monoclinic Nb8AsSe (space group P21/m), element: As by r2SCAN → As EFG Vzz 3.73 10²¹ V/m², asymmetry parameter of the electric field gradient at the arsenic site 0.06, arsenic-75 nuclear quadrupole coupling 28.0 MHz, zero-field NQR frequency ν_NQR of ⁷⁵As 14.0 MHz